reaction ZrI4* + AlI2* → AlI3* + ZrI3* on Al-terminated D023-ZrAl3(110) | rev-vdW-DF2 (remark: this method missed its lab check; only an estimate, as no saddle converged; further bonds break past the saddle) | activation barrier from reactants adsorbed at infinite separation: 0.47 eV
the reaction ZrCpCl3* + H* → ZrCpCl2* + HCl* on Si-terminated ZrSi2(021) (axes c < a < b) | r²SCAN+rVV10//rev-vdW-DF2 (remark: the same calculation in rev-vdW-DF2 missed its lab check; the barrier may be too low, as DFT didn't follow the whole path) | activation barrier from reactants adsorbed at infinite separation: 2.03 eV
reaction Ir(cod)(Cp)* + O* → Ir(cyclo[CCH2CH2CHCHCH2CH2CH])(Cp)* + OH* on Ir(111) precovered with 7.4 O per nm², 1.61 nm² cell, cod: 1,5-cyclooctadiene | optB88-vdW//rev-vdW-DF2 (remark: the same calculation in rev-vdW-DF2 missed its lab check on clean surfaces' barriers; the barrier may be too high, as the path starts above the reactants' lowest state) | activation barrier from reactants adsorbed at infinite separation: 1.47 eV
reaction Ru(C2H5)Cp(CO)2* + H* → RuCp(CO)2* + C2H6* on Ru(10-15) precovered with 11.8 H per nm², slab cell with a surface area of 1.69 nm² | rev-vdW-DF2 (remark: this method missed its lab check on clean surfaces' barriers) | activation barrier from reactants adsorbed at infinite separation: 1.16 eV
reaction CuI* + Al* → AlI* + Cu* on Al/Cu-terminated η2-CuAl(001) (axes b < c < a) | optB88-vdW//rev-vdW-DF2 (remark: the same calculation in rev-vdW-DF2 missed its lab check) | activation barrier from reactants adsorbed at infinite separation: 0.61 eV
CHC* + O* → C2* + OH* on Rh(100) | r²SCAN+rVV10//rev-vdW-DF2 (remark: the same calculation in rev-vdW-DF2 missed its lab check) | activation barrier from reactants adsorbed at infinite separation: 1.28 eV
elementary step MoO2Br2* + Al* ⟶ MoO2Br* + AlBr* on Al-precovered Mo(110) at 14.3 Al per nm², slab cell with a surface area of 1.12 nm² | RPBE//rev-vdW-DF2 (remark: an adsorbed state may be short-lived; it may split as it lands) | activation barrier from reactants adsorbed at infinite separation: 0.44 eV